First-principles data

Crystal; Symmetry; System; Functional; Remark; Result
SrIr2CuGa4(11-20) surface; R-3m; 6.3 Å film; PBEsol; -; computed band gap 0.00 eV
Ir5InGa4; P4/mmm; (101) surface, 11.8 Å film; HSE06; doubtful: it includes the strain energy of another functional's geometry; specific surface energy 2.22 J/m^2
CeH2P2O6; P-3m1; two-dimensional (2D) nanosheet, 2 layers; HISS; -; computed minimum vertical band gap 4.052 eV
NbAl2W12; I4/m; -; SevenNet-l3i5 (machine-learned potential); -; "G_Hill 77.65 GPa; E_VRH 212.8 GPa; C11 378.4 GPa; C12 204.4 GPa; C13 234.1 GPa; C33 365.1 GPa"